Computed values

When K2NaGa3Te6 (#12) is calculated with r²SCAN, the mean Na–neighbor distance (6 nearest neighbors) is 3.390 angstrom and the mean K–neighbor distance (6 nearest neighbors) is 3.455 angstrom.
We ran GGA-PBEsol on NaLi3NpO5 (#8) and found that its mean Na–neighbor distance (6 nearest neighbors) is 2.297 angstrom and its mean Li–neighbor distance (6 nearest neighbors) is 2.222 angstrom.